Calculated properties

formula & space group & case & method & remark & result \\
\hline
calcium fluoride & #225 & Ca vacancy ($\mathrm{V_{Ca}}$), total spin moment of 0 μB in the 0 charge state and 1 μB in the -1 charge state & DD-r²SCAN & - & acceptor ionization energy (0/1-) 3.57 eV; (0/1-) acceptor level below the conduction band 9.19 eV \\
single nickel adatom on a free-standing 2H-WSe$_2$ monolayer compressed biaxially by 2% & - & - & HSE06 & such values missed their lab check & (1+/0) donor level above the valence band 0.65 eV; donor ionization energy (1+/0) 1.50 eV; ε(+1/0) − E$_{vac}$ -4.76 eV \\
ordered In$_{0.5}$Al$_{0.5}$P & #115 & Pd on the Al site ($\mathrm{Pd_{Al}}$) & G0W0 from r²SCAN + r²SCAN relaxation energies & less sure for a partly filled d or f shell; not converged with the cell's size; not checked against measurements & (1+/0) donor level above the valence band 0.41 eV; (1-/2-) double acceptor level above the valence band 1.70 eV \\
LiNbO3-type lithium tantalate & - & Fe on the Ta site ($\mathrm{Fe_{Ta}}$) & DD-RSH-CAM & less sure for a partly filled d or f shell; an unsure finite-size correction; a charge may not be stable; the carriers may be the host's own; this method missed its lab check & (5+/4+) transition level above the valence band 1.21 eV; (5+/4+) transition level below the conduction band 5.34 eV \\
beta-silicon nitride & #176 & complex of C on the Si site and Ti on the Si site ($\mathrm{C_{Si}}$–$\mathrm{Ti_{Si}}$), μ$_{tot}$(q = -1) = 1 μB, μ$_{tot}$(q = -2) = 0 μB, q = -2 in a metastable atomic configuration & r²SCAN & it has rearranged away from the named sites; this method missed its lab check & (1-/2-) double acceptor level above the valence band 3.60 eV; (1-/2-) double acceptor level below the conduction band 1.39 eV \\
ordered Mg$_{0.125}$Zn$_{0.875}$Se & #216 & Fe in an interstitial position ($\mathrm{Fe_{i}}$), alloy with ordered site occupancies & r²SCAN with HSE06 band edges & a lower state may be missing; less sure for a partly filled d or f shell; the host's gap may be too narrow & (2+/1+) double donor level above the valence band 1.07 eV; (2+/1+) double donor level below the conduction band 1.43 eV; (1+/0) donor level above the valence band 2.44 eV; donor ionization energy (1+/0) 0.06 eV \\
F-for-S substitution in suspended single-layer SnS with puckered (phosphorene-like) structure & - & - & dielectric-dependent range-separated hybrid r²SCAN & such values missed their lab check & (1+/1-) transition level above the valence band 1.99 eV; (1+/1-) transition level below the conduction band 1.09 eV; ε(+1/-1) − E$_{vac}$ -3.68 eV \\
HfZrO4 & Pc & Sc on Hf's site, net spin 1 μB at charge 0 and 0 μB at charge -1 & HSE06 & the same atoms are lower as another defect; the host itself traps this carrier about as well & acceptor ionization energy (0/1-) 0.73 eV; (0/1-) acceptor level below the conduction band 4.89 eV \\
interstitial O in amorphous Ga2O3 & - & at a site where it rests at charge 0 as a peroxide ion, with O bonded to Ga at 2.14 Å, Ga at 2.16 Å, and O bonded to Ga at 1.84 Å & HISS & a learned potential made the glass; not checked against measurements, and a related check on crystals missed; a single hole may be bound too weakly; one site in one model; a lower form of another sort isn't counted & (1-/2-) double acceptor level above the valence band 1.68 eV \\
2H-molybdenum diselenide & #194 & Fe on the Mo site ($\mathrm{Fe_{Mo}}$) & DD-RSH-CAM & less sure for a partly filled d or f shell; this method missed its lab check & acceptor ionization energy (0/1-) 0.61 eV; (0/1-) acceptor level below the conduction band 0.78 eV; (1-/2-) double acceptor level above the valence band 1.03 eV; (1-/2-) double acceptor level below the conduction band 0.35 eV \\
ordered Mg$_{0.5}$Zn$_{0.5}$O & #26 & Y on the Zn site ($\mathrm{Y_{Zn}}$), alloy with ordered site occupancies & HSE06 + a hydrogenic model with r²SCAN's band mass & the host's gap may be too narrow; this method missed its lab check & (1+/0) donor level above the valence band 3.78 eV; donor ionization energy (1+/0) 0.08 eV \\
silicon carbodiimide nitride & #41 & La on the C site ($\mathrm{La_{C}}$) & G0W0 from r²SCAN + r²SCAN relaxation energies & less sure for a partly filled d or f shell; an unsure finite-size correction; the host's gap may be too narrow; a doubtful quasiparticle; not converged with the cell's size; not checked against measurements & (3+/2+) triple donor level above the valence band 1.77 eV \\
ZrSiO4 & I41/amd & N on O's site next to P on Si's site, in its lowest form at each charge & HSE06 & not checked against measurements & (0/2-) transition level above the valence band 6.08 eV; rate of change with pressure of E$_T$ − E$_V$ for the (0/-2) level 28 meV/GPa; pressure dependence of the (0/-2) level depth below E$_C$, d(E$_C$ − E$_T$)/dP -1 meV/GPa \\
monoclinic ZrO2 & P21/c & N on O's site, on the O site with 3 Zr neighbours at a mean 2.09 Å, net spin 1 μB at charge +2 and 0 μB at charge +1, in a metastable form at charge +1 & HISS & it has rearranged away from the named sites; one charge is never the lowest (negative U); this method missed its lab check & (2+/1+) double donor level above the valence band 2.84 eV; (2+/1+) double donor level below the conduction band 3.29 eV \\
rhombohedral yttrium oxyfluoride & - & Ca on the Y site ($\mathrm{Ca_{Y}}$) & HSE06 & the carriers may be the host's own; a charge may not be stable; the host's gap may be too narrow; not checked against measurements & (2+/1+) double donor level above the valence band 0.96 eV; (2+/1+) double donor level below the conduction band 5.68 eV \\
rhombohedral barium titanate & #160 & In on the Ti site ($\mathrm{In_{Ti}}$) & r²SCAN with HSE06 band edges & the host's gap is unsure; the carriers probably lie mostly on the host's atoms; set by a bond between the host's own atoms, which hardly bind the guest; this method missed its lab check & (1+/1-) transition level above the valence band 0.39 eV; (1+/1-) transition level below the conduction band 3.57 eV \\